## Al6P3AsSb2 (P3m1), on the lattice of Ga6P3AsSb2
r²SCAN results
mean distance to the nearest neighbour: 2.426 Å
mean distance from the Al site to its 4 nearest neighbours: 2.481 Å

## Ag3PdCu2Sn2 (Amm2)
TM results
formation energy: -0.12 eV/atom

## InAlPAs (P3m1), -4.5% uniaxial strain along [1-100]
GGA-PBEsol results
energy relative to the unstrained cell: 14.62 meV/atom
uniaxial stress, positive in tension: -4.156 GPa

## WMoSi2 (P21/m)
r²SCAN results
density: 9.942 g/cm³
mean distance to the nearest neighbour: 2.433 Å
lattice constant a: 4.708 Å
lattice constant b: 4.165 Å
lattice constant c: 5.724 Å
β of the conventional cell: 90.10 °

## MgScTiCSn (Pmmm), +1.5% uniaxial strain along [010]
GGA-PBEsol results
lowest optical phonon at the zone centre (negative if imaginary): 124.5 cm⁻¹

## Sr2Sb2O5 (C2/m)
GGA-PBEsol results
static dielectric constant: 22.1

## ScInSe2O6F2 (Pm)
SevenNet-0 (machine-learned potential) results
formation energy: -1.87 eV/atom

## SrCaYAgSe4 (P2/m), -0.8% biaxial strain in the (001) plane
mTASK results
calculated band gap: 2.26 eV

## La2Rh3Ge (R-3m), -1.5% biaxial strain in the (0001) plane
PET-OMat-S (machine-learned potential) results
lowest optical phonon at the zone centre (negative if imaginary): 74.41 cm⁻¹

## MoRu3Al2 (P4/mmm)
HSE results
calculated band gap: 0.00 eV

## YZrIn2 (Fm-3m)
SevenNet-l3i5 (machine-learned potential) results
remark: without LO-TO splitting
highest zone-center phonon: 133 cm-1

## LaNi3ZnAl (P2/m)
MACE-MPA-0 (machine-learned potential) results
remark: without LO-TO splitting
highest zone-center phonon: 300 cm-1

## SrLaCo2N2 (P-4m2), on the lattice of SrLaRh2N2
PBEsol+DMFT results
largest lasting moment of a d shell in the paramagnet: 1.455 μB
largest instantaneous moment of a d shell: 1.788 μB

## Pt, +1% uniaxial strain along [001]
r²SCAN results
resistivity at 300 K: 10.2 μΩ cm
experiment: unstrained Pt (fcc, Fm-3m): resistivity = 11 μΩ cm (293 K)

## PdCu5 (Cmmm)
AM05 results
density of states within about 0.2 eV of the Fermi level: 0.313 states/eV per atom

## Tl2ICl (Amm2), +1% biaxial strain in the (001) plane
HSE results
calculated smallest direct gap: 2.372 eV

## V6PtGa (Pm-3)
GGA-PBEsol results
longitudinal speed of sound in a polycrystal: 6.226 km/s
transverse speed of sound in a polycrystal: 3.328 km/s
elastic Debye temperature: 467.0 K

## NaLiTeO4 (I-4), +1.6% uniaxial strain along [110]
G0W0+BSE results
binding energy of the lowest direct exciton: 2.677 eV
energy of the lowest bright exciton: 5.375 eV
refractive index at 589 nm with excitons: 1.583

## IrN2 (P21/c), +2.4% uniaxial strain along [010], other dimensions held
SCAN+rVV10 results
calculated band gap: 0.57 eV

## rutile-type IrO2
PET-MAD-S 1.6 (machine-learned potential) results
lowest optical phonon at the zone centre (negative if imaginary): 164.0 cm⁻¹

## MgZnO2 (R3m), -1% biaxial strain in the (0001) plane
PET-MAD-S 1.6 (machine-learned potential) results
volume: 11.7 Å³/atom

## L12 TiAl3
r²SCAN results
density of states within about 0.2 eV of the Fermi level: 0.550 states/eV per atom
mean Fermi velocity: 5.427 10⁵ m/s
shear modulus (Hill average): 79.29 GPa
Young's modulus (Hill average): 193.9 GPa
energy relative to the I4/mmm structure: 22.39 meV/atom
Poisson's ratio (Hill average): 0.223
experiment: TiAl3 (D0_22, I4/mmm): Young's modulus = 215.7 GPa; TiAl3 (I4/mmm): Poisson's ratio = 0.18; TiAl3 (tI8, I4/mmm): shear modulus = 93 GPa (polycrystal, average of single-crystal constants)

## Ba2TiTaO6 (Fm-3m)
GGA-PBEsol results
Poisson's ratio (Hill average): 0.254
longitudinal speed of sound in a polycrystal: 6.516 km/s
transverse speed of sound in a polycrystal: 3.741 km/s
elastic Debye temperature: 525.2 K

## K2NaN9 (C2/m)
AM05 results
hole mass (harmonic mean over directions): 2.490 m_e
energy of mixing from KN3 and NaN3 in the R-3m structure: 5.320 meV/atom